DFT results

Calculations on Ba4 Cl1 Sb1 Te2(100) [I4/mmm, tetragonal] (thickness t = 6.9 Å) with N12 (remark: doubtful: it includes the strain energy of another functional's geometry) yield a surface energy per unit area of 0.22 J m⁻². Calculations on zinc silicate(100) [I-42m, tetragonal] (thickness t = 11.8 Å) with SCAN (remark: doubtful: it includes the strain energy of another functional's geometry) yield a surface energy per unit area of 1.04 J m⁻². Calculations on the (0001) surface of TiAl [R-3m] (9.1 Å film) with DFT (PBEsol) yield a surface energy per unit area of 0.79 J m⁻². Calculations on the (010) facet of Fe3Al2 intermetallic [Fdd2, orthorhombic] (thickness t = 12.3 Å) with HISS (remark: doubtful: it includes the strain energy of another functional's geometry) yield a surface energy per unit area of 1.72 J m⁻². With DFT (PBEsol), we obtain for the (010) facet of gold gallium sulfide (AuGaS2) [Cc, monoclinic] (thickness t = 8.4 Å) a surface energy per unit area of 0.35 J m⁻². Calculations on the (100) facet of titanium oxide (Ti6O) [Cmmm, orthorhombic] (thickness t = 8.8 Å) with BEEF-vdW (remark: doubtful: it includes the strain energy of another functional's geometry) yield a surface energy per unit area of 1.98 J m⁻². With DFT (PBEsol), we obtain for the (110) facet of V3Ir intermetallic [Fm-3m, cubic] (thickness t = 8.4 Å) a surface energy per unit area of 3.03 J m⁻². With PET-MAD-S 1.6 (machine-learned potential), we obtain for the (110) facet of Ta2WAl intermetallic [P4/mmm, tetragonal] (thickness t = 4.7 Å) a surface energy per unit area of 2.41 J m⁻². With r2SCAN meta-GGA, we obtain for the (110) facet of MgSc3Zn intermetallic [Cmcm, orthorhombic] (thickness t = 9.1 Å) a surface energy per unit area of 1.28 J m⁻². With r2SCAN+SOC, we obtain for the (101) facet of MoPt intermetallic [P4/mmm, tetragonal] (thickness t = 4.5 Å) a surface energy per unit area of 2.21 J m⁻². With r2SCAN+rVV10, we obtain for the (100) facet of magnesium mercury zinc telluride (Mg2HgZn2Te5) [Imm2, orthorhombic] (thickness t = 6.7 Å) a surface energy per unit area of 0.42 J m⁻². Calculations on the (101) surface of Lu2BiO2 [I4/mmm] (10.9 Å film) with rMS-RPBEl (remark: doubtful: it includes the strain energy of another functional's geometry) yield a surface energy per unit area of 0.83 J m⁻². Calculations on the (100) facet of Ti4MoIr3 intermetallic [I4/mmm, tetragonal] (thickness t = 8.8 Å) with r2SCAN+SOC (remark: doubtful: it includes the strain energy of another functional's geometry) yield a surface energy per unit area of 2.41 J m⁻². Calculations on the (001) facet of platinum boride (Pt5B2) [C2/c, monoclinic] (thickness t = 11.4 Å) with HSE06 hybrid DFT (remark: doubtful: it includes the strain energy of another functional's geometry) yield a surface energy per unit area of 1.76 J m⁻². With SevenNet-l3i5 (machine-learned potential), we obtain for the (0001) facet of Ag8Cu intermetallic [P-31m, trigonal] (thickness t = 20.8 Å) a surface energy per unit area of 0.66 J m⁻². With DFT (PBEsol), we obtain for the (100) facet of manganese silver selenide (MnAg3Se4) [I-42m, tetragonal] (thickness t = 5.8 Å) a surface energy per unit area of 0.34 J m⁻². With HSE12s, we obtain for the (100) surface of CaNiSi3 [I4mm] (6.1 Å film) (remark: doubtful: it includes the strain energy of another functional's geometry) a surface energy per unit area of 1.07 J m⁻². Calculations on the (001) facet of Ag8In intermetallic [I4/mmm, tetragonal] (thickness t = 8.3 Å) with r2SCAN+SOC (remark: doubtful: it includes the strain energy of another functional's geometry) yield a surface energy per unit area of 0.99 J m⁻². Calculations on the (001) surface of NaO2Cl [C2/c] (11.4 Å film) with DFT (PBEsol) yield a surface energy per unit area of 0.18 J m⁻². With PET-MAD-S 1.6 (machine-learned potential), we obtain for the (11-20) facet of AgAl6 intermetallic [R-3m, rhombohedral] (thickness t = 4.3 Å) a surface energy per unit area of 1.08 J m⁻². Calculations on the (001) facet of Ag3Al intermetallic [C2/c, monoclinic] (thickness t = 4.7 Å) with HSE06 hybrid DFT (remark: doubtful: it includes the strain energy of another functional's geometry) yield a surface energy per unit area of 0.80 J m⁻². Calculations on the (100) facet of Ca2Pd2Ag intermetallic [Immm, orthorhombic] (thickness t = 6.7 Å) with MACE-MPA-0 (machine-learned potential) yield a surface energy per unit area of 0.84 J m⁻². Calculations on the (100) facet of calcium aluminum selenide (CaAl2Se4) [I422, tetragonal] (thickness t = 3.7 Å) with WC (remark: doubtful: it includes the strain energy of another functional's geometry) yield a surface energy per unit area of 0.22 J m⁻². With vdW-DF-cx, we obtain for the (10-10) facet of magnesium scandium boride (MgSc2B6) [P6/mmm, hexagonal] (thickness t = 18.6 Å) (remark: doubtful: it includes the strain energy of another functional's geometry) a surface energy per unit area of 3.20 J m⁻². With MS1, we obtain for the (010) surface of Ga2SSeTe [Cm] (9.7 Å film) (remark: doubtful: it includes the strain energy of another functional's geometry) a surface energy per unit area of 0.25 J m⁻². With SevenNet-l3i5 (machine-learned potential), we obtain for the (010) facet of Au6Ag5Sn intermetallic [C2/m, monoclinic] (thickness t = 13.1 Å) a surface energy per unit area of 0.80 J m⁻². Calculations on the (100) facet of Sr2CaAu2 intermetallic [P4/mbm, tetragonal] (thickness t = 12.1 Å) with BLYP (remark: doubtful: it includes the strain energy of another functional's geometry) yield a surface energy per unit area of 0.70 J m⁻². With DFT (PBEsol), we obtain for the (001) facet of MnFe4 intermetallic [I4/mmm, tetragonal] (thickness t = 14.0 Å) a surface energy per unit area of 3.09 J m⁻². Calculations on the (11-20) surface of Pb2SnSSe2 [P-3m1] (6.3 Å film) with DFT-LDA (remark: doubtful: it includes the strain energy of another functional's geometry) yield a surface energy per unit area of 0.66 J m⁻². With MACE-MPA-0 (machine-learned potential), we obtain for the (11-20) facet of VWAl intermetallic [P3m1, trigonal] (thickness t = 8.7 Å) a surface energy per unit area of 2.24 J m⁻². Calculations on Ge1 Ni3 Pd1 Si1(11-20) [P3m1, trigonal] (thickness t = 7.9 Å) with PET-OMat-S (machine-learned potential) yield a surface energy per unit area of 1.35 J m⁻². Calculations on the (100) facet of calcium ruthenium copper silicide (CaRuCuSi2) [I-4m2, tetragonal] (thickness t = 6.0 Å) with HSE03 (remark: doubtful: it includes the strain energy of another functional's geometry) yield a surface energy per unit area of 1.44 J m⁻².